Crystal  System  Functional  Density of electronic states g(E) within roughly 0.2 eV on either side of the Fermi level [states/eV per atom]
IrGe  slab cut parallel to the (001) plane, about 9 Å thick  rSCAN  0.414